Computed values

Crystal; Method; Valence offset (film less substrate) [eV]; Conduction offset (film less substrate) [eV]
Pnma YAlO3(001) on F-43m ZnS(110); r2SCAN+rVV10 with HSE06 band edges; -1.98; 1.97
beryllium silicon nitride (010) [Pna2₁] with a strontium chloride (110) [Fm3̄m] overlayer; r2SCAN+rVV10 with HSE06 band edges; -0.933; -0.789
indium monoselenide (0001) [P6₃/mmc] with a Ba₂NF(0001) [R3̄m] overlayer; r2SCAN+rVV10 with HSE06 band edges; 0.905; 1.62
lanthanum copper oxysulfide (001) [P4/nmm] with an yttrium disilicate (110) [C2/m] overlayer; r2SCAN+rVV10 with HSE06 band edges; -2.17; 1.59
Pnma LaYO3(100) on Pmc21 ScAlN2(010) [wurtzite (10-10)]; r2SCAN+rVV10 with HSE06 band edges; -1.49; 0.658
copper vanadium selenide (100) [P4̄3m] with a sodium chloride (100) [Fm3̄m] overlayer; r2SCAN+rVV10 with HSE06 band edges; -2.94; 2.05
potassium auride oxide (110) [Pm3̄m] with a magnesium oxide (100) [Fm3̄m] overlayer; r2SCAN+rVV10 with HSE06 band edges; -0.962; 4.32
calcium fluoride (111) [Fm3̄m] with a barium tritelluride (100) [P4̄2₁m] overlayer; r2SCAN+rVV10 with HSE06 band edges; 3.99; -4.12
silver thiophosphate (010) [Pmn2₁] with a potassium oxide (111) [Fm3̄m] overlayer; r2SCAN+rVV10 with HSE06 band edges; 1.62; 2.54
barium telluride (100) [Fm3̄m] with a lithium sulfide (111) [Fm3̄m] overlayer; r2SCAN+rVV10 with HSE06 band edges; -1.00; 1.28
Sr₃SiO(100) [Pnma] with an aluminum arsenide (110) [F4̄3m] overlayer; r2SCAN+rVV10 with HSE06 band edges; -1.56; -0.259
platinum disulfide (0001) [P3̄m1] with a copper zinc silicon sulfide (010) [Pmn2₁] overlayer; r2SCAN+rVV10 with HSE06 band edges; 0.156; 1.66